DFT results

Compound, System, Theory, Remark, Quadrupole coupling C_Q of ¹¹⁵In [MHz], Field-gradient asymmetry η
amorphous InGaZnO₄ with a low mass density of 5.24 g cm⁻³, "In atom (bonded to 5 O; 3.73 Å from the defect) at an O vacancy holding one H (charge +1; as H on metal; the missing O was bonded to 2 Ga and 1 Zn; nearest metals Ga at 1.8 Å, Ga at 2.1 Å, Zn at 2.7 Å, In at 3.6 Å and In at 3.9 Å)", r²SCAN, "such values missed their lab check, which had only other elements; a learned potential made the glass", 196, 0.89